Simulation summary

1. CoRh6Pd (Fm-3m): r²SCAN magnetic moment per atom 0.7 Bohr magnetons per atom
2. LuPuO4 (Fddd): r²SCAN incompressibility 192 GPa